Simulation summary

[HSE] Re(NH3)2O(OH)2·2H2O in #12: computed electronic band gap = 0.0 eV
[r²SCAN] Y2Mn2Ni in #64: energy gain of the most stable altermagnetic configuration over the lowest non-altermagnetic one = -123.4 meV per magnetic atom
[r²SCAN] Mo26Si in #229, spin-unpolarized: density ρ = 10.01 g/cm^3, E_coh = 5.62 eV/atom, electronic DOS g(E_F) = 0.508 per eV per atom
[r²SCAN] Ir2OsO6 in P42/mnm, plane: (0 0 1), along: 1 0 0: ideal shear strength on the (001) plane along the a axis = 41.0 GPa, shear strain at peak stress = 35 %
[rev-vdW-DF2] K2Sb2Te3 in #166: density ρ = 4.06 g/cm^3, energy relative to competing phases = 280 meV atom⁻¹, electronic DOS g(E_F) = 0.75 per eV per atom
[r²SCAN+rVV10] AgMo2AsS3 in #6: computed electronic band gap = 0.9 eV
[r²SCAN] Mn4Ni4SbAs3 in #215: average volume per atom = 15 Å³ per atom
[r²SCAN+rVV10] CuMnVSe4 in #91: formation energy from the elements = -0.7 eV/atom
[r²SCAN] GeTcO4 in #109: formation energy from the elements = -1.7 eV/atom
[a test of r²SCAN+U's magnetic order (no splitting calculated)] Ti2TcO6 in P-421m (remark: not an altermagnet, but too close in energy to one to be ranked): mean AM spin splitting at the HSE06 level = 0.000 eV
[r²SCAN] (01-11) ZrNb3Mn6Fe2 surface in #156: E_surf = 2.4 J/m^2
[r²SCAN+U] MnF2 in P-6m2: density ρ = 3.33 g/cm^3; vs experimental value: MnF2 (P42/mnm): density 3.98 g/cm³ (given as specific gravity)